DFT-PBEsol run on ScHf2N3 [P-3m1] finished: calculated VBM–CBM gap = 0.00 eV
TASK run on monoclinic HfTi2SiO8 [P2, monoclinic], neutral titanium vacancy (site 2 of 2), supercell size: 24 atoms finished: M_tot per cell = 4 μB, maximum site-projected spin moment = 0.749 μB
DFT-PBEsol run on orthorhombic Zr6FeCo5(010) surface [Cmmm, orthorhombic], 20.0 Å thick finished: net magnetic moment μ = 0.19 μB per atom
DFT (r2SCAN) run on Sr2Ag4ZnAl3 [P-4m2] finished: D(E) averaged from about 0.4 eV below to about 0.4 eV above E_F = 0.515 states/eV per atom
hybrid DFT (HSE06) run on monoclinic Ge2SnF8 [C2/m, monoclinic], freestanding sheet, 2 ML finished: calculated VBM–CBM gap = 4.82 eV
DFT (LDA) run on orthorhombic Ni3Al [Pmmn, orthorhombic] finished: D(E) averaged from about 0.2 eV below to about 0.2 eV above E_F = 1.224 states/eV per atom
DFT-PBEsol run on rhombohedral RbK2LaI6 [R3, rhombohedral], neutral potassium vacancy (site 2 of 2), supercell size: 30 atoms finished: M_tot per cell = 1 μB, maximum site-projected spin moment = 0.122 μB
DFT (r2SCAN) run on V2CrC2 [Cmc21] finished: ΔE_f = -0.40 eV atom⁻¹
hybrid DFT (HSE06) run on rhombohedral Mg2Fe3P [R-3m, rhombohedral], neutral phosphorus vacancy, supercell size: 24 atoms (remark: not the ground state) finished: M_tot per cell = 31.65 μB, maximum site-projected spin moment = 3.089 μB
MACE-MPA-0 (machine-learned potential) run on tetragonal YTiIr2Al(100) surface [I-4m2, tetragonal], 8.0 Å thick finished: surface energy γ = 1.53 J/m^2
DFT-PBEsol run on tetragonal Ti2Ni2CuAl5(100) surface [P4/mbm, tetragonal], 17.4 Å thick finished: D(E) averaged from about 0.2 eV below to about 0.2 eV above E_F = 0.509 states/eV per atom
HSE12s run on V2CoPd [P4/mmm], (110) surface, 7.4 Å film (remark: doubtful: it includes the strain energy of another functional's geometry) finished: surface energy γ = 2.37 J/m^2